Simulation summary

Formula; Space group; Functional; Remark; Result
La3In7; Cmmm; DFT (r2SCAN); -; "La-5d N(EF) per eV per La atom 0.77; La-4f N(EF) per eV per La atom 0.11; In-5s N(EF) per eV per In atom 0.065; In-5p N(EF) per eV per In atom 0.34"
Co2Al; Cmcm; DFT (r2SCAN); -; "Im ε_inter at ħω = 3 eV 12; Im ε_inter at ħω = 5 eV 6.5"
Mg₂Pd₈Al; C2/m, #12; DFT (r2SCAN); -; "Pd 4d PDOS per atom integrated over occupied states 9.5; Pd 4d-band center vs. EF (occupied states) -2.69 eV; Al 3p PDOS per atom integrated over occupied states 2.0; Al 3p-band center vs. EF (occupied states) -3.82 eV"
K₃Li₂AuF₉; C2/m, #12; r²SCAN shifted to the HSE06 gap; -; "calculated excess of the optical onset over the energy gap 0.08 eV; direct absorption onset at α = 10 μm⁻¹ 2.56 eV; direct contribution to the absorption coefficient at 589 nm 2.2 per μm; maximum theoretical PV efficiency for a 0.5-micrometer-thick absorber (direct absorption only) 14.4 %"
FePtO₂; R-3m, #166; r²SCAN+U; -; "electric field gradient Vzz at Fe 2.16 ×10²¹ V/m²; EFG asymmetry (Fe) 0.06; electric field gradient Vzz at O 6.61 ×10²¹ V/m²; EFG asymmetry (O) 0.11; O quadrupolar coupling constant CQ (absolute value) 4.09 MHz; highest ν_NQR(O) 1.23 MHz"
CsLiFe2I8; P-3; hybrid DFT (HSE06); -; "max. abs. magnetic moment per Fe atom (within atomic spheres) 3.88 μB; max. abs. magnetic moment per I atom (within atomic spheres) 0.13 μB"
Li₂BaS₂; I4/mmm, #139; DFT (r2SCAN); -; calculated direct band gap 2.38 eV
BaSc₄Zn₅; P4/mmm, #123; DFT (r2SCAN); metallic, and in good metals electrons carry most of the heat; "bulk/shear modulus ratio 1.68; longitudinal elastic wave velocity (vl) 4.70 km/s; shear-wave speed cs 2.71 km/s; mean sound velocity vm 3.01 km/s; Debye temperature (ΘD) 326 K; amorphous limit of the lattice thermal conductivity 0.75 W/(m·K)"